RuCo2Ni (R3m), (11-20) face, 5.1 Å thick film by DFT (r2SCAN) (remark: doubtful) => work function 4.40 eV
LaSn, (001) film, about 13 Å thick, with Sr for the outermost La by DFT (PBEsol) => work function 3.14 eV
LaN2 (C2/c), (010) surface, 4.1 Å film by hybrid DFT (HSE06) => work function 2.30 eV
RhPtGe2 (Pmn2_1), (010) face, 11.1 Å thick film by DFT (r2SCAN) => work function 4.80 eV